Simulation summary

Q: What does rev-vdW-DF2 give for P [Cmce] (black-phosphorus-type structure, axes a < c < b, in tension along [010], other stresses relaxed)?
A: The true stress in tension at 1% strain is 0.50 GPa, the true stress in tension at 2.5% strain is 1.13 GPa and the true stress in tension at 5% strain is 1.88 GPa.

Q: What does optB86b-vdW on r²SCAN geometries give for Os at an interstitial site in orthorhombic ZrSi<sub>2</sub> [Cmcm] (remark: not checked against measurements)?
A: The solution energy of Os relative to bulk Os is -0.04 eV.